Computed values

compound; symmetry; system; functional; remark; e²qQ/h for ²⁵Mg [MHz]; ∫(ρ↑ − ρ↓) dV over the atom's Voronoi cell [electrons]
MgO; Fm-3m; Zr on Mg's site, charge 0, spin 1, about D4h symmetry, nucleus: Mg with 6 O at 2.10 to 2.13 Å, 3.0 Å from the atom with the most spin, mean of 8 alike; PBEsol on HSE06 geometries; a mean over unlike nuclei or directions; 1.23; 0.020